Computed values

r2SCAN meta-GGA run on trigonal Al3AsP2 (#156), neutral vacancy on the Al sublattice (next to 3 As and 1 P), 24 atoms per supercell, pure elements as reference (remark: doubtful) finished: ΔEf = 4.49 eV
DFT (PBE) run on Sc3InN4 (R-3m) finished: ΔEf = -1.34 eV per atom
r2SCANh run on trigonal ScInCS (#156) finished: computed largest gap near EF = 1.740 eV, computed occupied-unoccupied gap = 1.740 eV
DFT (PBE) run on SnSiO4 (P-421m), Ga substituting for Sn, 1 in 4 (remark: doubtful: it includes the strain energy of another functional's geometry) finished: substitution energy = -0.07 eV
revPBE run on cubic Mn (elemental manganese) (#213), (001) surface plane, 7.4 Å thick film (remark: doubtful) finished: work function Φ = 4.29 eV [observed: Mn (I-43m): work function 4.08 eV (photoelectric)]
PET-OMAD-S (machine-learned potential) run on Hf3TiSi2C6 (P31m) finished: G_VRH = 56.74 GPa, polycrystalline Young's modulus (Hill) = 152.8 GPa, ω_max(Γ) of the simulation cell = 783.8 1/cm, Hill-averaged Poisson ratio = 0.346, longitudinal sound speed in the polycrystalline material = 5.643 km s⁻¹, polycrystalline shear wave velocity = 2.738 km s⁻¹
r2SCAN meta-GGA run on WCrGe2Si2 (Amm2) finished: mean atomic volume = 13.5 Å^3/atom
DFT (PBE) run on monoclinic In4Al2As5N (#8) finished: mean atomic volume = 24.7 Å^3/atom
r2SCAN meta-GGA run on HfZrSi2O8 (I-4m2) finished: lattice parameter along the a axis = 6.603 Å, c-axis lattice parameter = 5.980 Å
DFT (PBE) run on CrWB2 (Amm2), (010) surface, 9.1 Å film (remark: doubtful) finished: density of states within about 0.2 eV of the Fermi energy = 0.663 states/eV per atom
vdW-DF-cx run on monoclinic Sc2Al3InN6 (#8) finished: ΔEf = -1.45 eV per atom
HSE06@PBE run on Si2Ge2H, sheet, with F for the outermost H finished: computed direct band gap = 1.271 eV
MACE-MPA-0 (machine-learned potential) run on rhombohedral NaLiTaNbO6 (#146) finished: B0 = 98 GPa
WC run on orthorhombic NbV2C3 (#71) finished: density of states within about 0.4 eV of the Fermi energy = 0.526 states/eV per atom
DFT (PBE) run on CoNiSi2 (P21), (100) surface, 13.2 Å film finished: density of states within about 0.2 eV of the Fermi energy = 0.346 states/eV per atom
PBE+D3(BJ) run on trigonal CO2 (carbon dioxide) (#152) (remark: doubtful: it includes the strain energy of another functional's geometry) finished: ΔEf = -0.79 eV per atom
DFT (PBEsol) run on beta-moly disilicide, neutral Li in an interstitial position, supercell size: 27 atoms finished: maximum host-atom displacement = 0.294 Å
DFT (PBEsol) run on Ag3AsS3 (R3c), Si substituting for As, 1 in 4 finished: total magnetic moment per cell = 0.908 μ_B, highest spin magnetic moment among all atomic sites = 0.112 μ_B
DFT (PBE) run on Ag (metallic silver), film, in (001) orientation,, around 12 Å in thickness finished: work function Φ = 4.23 eV
DFT (PBE) run on ZrTiO4 (I41md) finished: mean atomic volume = 11.9 Å^3/atom
r2SCAN meta-GGA run on L12 ScPt3 (Pm-3m), (111) surface, 6.9 Å film (remark: doubtful: it includes the strain energy of another functional's geometry) finished: surface energy σ = 1.95 J/m^2
PET-OMat-S (machine-learned potential) run on orthorhombic InGa3SbAs3 (#38) finished: ΔEf = -0.20 eV per atom
DFT (PBE) run on orthorhombic TiPdSi2 (#26) (remark: without LO-TO splitting) finished: maximum zone-center phonon frequency (no LO-TO splitting) = 411 1/cm
PBEsol+D3(BJ) run on tetragonal GeS2 (I-42d), (110) surface, 11.8 Å film (remark: doubtful: it includes the strain energy of another functional's geometry) finished: surface energy σ = 0.79 J/m^2